Simulation summary

Crystal & Case & Theory & Remark & Sb 3d BE shift referenced to the antimony-on-germanium defect with charge +1 [eV] \\
\hline
Ge & (Sb$_{Ge}$–Si$_{Ge}$) defect complex, at the measured lattice, charge +1, atom: Sb with 1 Si at 2.58 Å and 3 Ge at 2.63 Å, part of the defect & HSE06 ΔSCF on r²SCAN geometries & such values missed their lab check, which had only other elements; one k-point can split like atoms by about 0.3 eV & 0.04 \\